DFT results

triclinic La$_2$Mo$_2$O$_9$ (P1, no. 1); r2SCAN shifted to the HSE06 gap; direct absorption edge (α = 1 μm⁻¹): 4.21 eV; theoretical blueshift of the absorption onset from the bandgap: 0.06 eV; direct absorption edge (α = 10 μm⁻¹): 4.59 eV; α at 589 nm (direct transitions only): 0.00 per μm; theoretical maximum power conversion efficiency of a 0.5 μm thick solar cell from direct absorption: 0.0 %
triclinic InSnF$_4$ (P$\bar{1}$, no. 2); r2SCAN shifted to the HSE06 gap; direct absorption edge (α = 1 μm⁻¹): 3.19 eV; theoretical blueshift of the absorption onset from the bandgap: 0.36 eV; direct absorption edge (α = 10 μm⁻¹): 3.47 eV; α at 589 nm (direct transitions only): 0.00 per μm; theoretical maximum power conversion efficiency of a 0.5 μm thick solar cell from direct absorption: 2.5 %
monoclinic Sr$_2$YBiO$_6$ (C2/m, no. 12); r2SCAN shifted to the HSE06 gap; direct absorption edge (α = 1 μm⁻¹): 4.28 eV; theoretical blueshift of the absorption onset from the bandgap: 0.56 eV; direct absorption edge (α = 10 μm⁻¹): 4.49 eV; α at 589 nm (direct transitions only): 0.00 per μm; theoretical maximum power conversion efficiency of a 0.5 μm thick solar cell from direct absorption: 0.0 %
tetragonal AgZnVO$_4$ (I$\bar{4}$, no. 82); r2SCAN shifted to the HSE06 gap; direct absorption edge (α = 1 μm⁻¹): 3.85 eV; theoretical blueshift of the absorption onset from the bandgap: 0.09 eV; direct absorption edge (α = 10 μm⁻¹): 4.14 eV; α at 589 nm (direct transitions only): 0.00 per μm; theoretical maximum power conversion efficiency of a 0.5 μm thick solar cell from direct absorption: 0.2 %
trigonal TlMgInCl$_6$ (P$\bar{3}$1c, no. 163); r2SCAN+rVV10 shifted to the HSE06 gap; direct absorption edge (α = 1 μm⁻¹): 4.43 eV; theoretical blueshift of the absorption onset from the bandgap: 0.19 eV; direct absorption edge (α = 10 μm⁻¹): 4.67 eV; α at 589 nm (direct transitions only): 0.00 per μm; theoretical maximum power conversion efficiency of a 0.5 μm thick solar cell from direct absorption: 0.0 %
monoclinic Hg$_2$SnS$_2$Br$_2$ (P2$_1$/c, no. 14); r2SCAN+rVV10 shifted to the HSE06 gap; direct absorption edge (α = 1 μm⁻¹): 2.95 eV; theoretical blueshift of the absorption onset from the bandgap: 0.26 eV; direct absorption edge (α = 10 μm⁻¹): 3.20 eV; α at 589 nm (direct transitions only): 0.00 per μm; theoretical maximum power conversion efficiency of a 0.5 μm thick solar cell from direct absorption: 5.0 %
orthorhombic Cs$_3$SbO$_4$ (Pnma, no. 62); r2SCAN+rVV10 shifted to the HSE06 gap; direct absorption edge (α = 1 μm⁻¹): 5.06 eV; theoretical blueshift of the absorption onset from the bandgap: 0.42 eV; direct absorption edge (α = 10 μm⁻¹): 5.50 eV; α at 589 nm (direct transitions only): 0.00 per μm; theoretical maximum power conversion efficiency of a 0.5 μm thick solar cell from direct absorption: 0.0 %
trigonal RbScVBr$_6$ (P$\bar{3}$1c, no. 163); r2SCAN+U+rVV10 shifted to the HSE06 gap; direct absorption edge (α = 1 μm⁻¹): 3.31 eV; theoretical blueshift of the absorption onset from the bandgap: 0.06 eV; direct absorption edge (α = 10 μm⁻¹): 3.42 eV; α at 589 nm (direct transitions only): 0.00 per μm; theoretical maximum power conversion efficiency of a 0.5 μm thick solar cell from direct absorption: 1.3 %